Q: What does PBEsol give for rubidium hydroxide in No. 11 (biaxial ε_∥ = -0.75%, (010) plane)?
A: The electron effective mass is 0.42 electron masses.

Task: estimate the PBE result for ordered NaTa0.5Nb0.5O3 in No. 146 (biaxial ε_∥ = +0.75%, (0001) plane) (remark: doubtful: the k-points may have missed a band edge, or a crossing of bands).
Answer: electron effective mass 2.98 electron masses